Compound	Theory	Shortest bond from adsorbate C to surface Rh [Å]	Longest C-C bond length within the adsorbate [Å]	C-H bond length within the adsorbate [Å]
CH₂CHC on Rh(111)	rev-vdW-DF2	1.97	1.48	1.10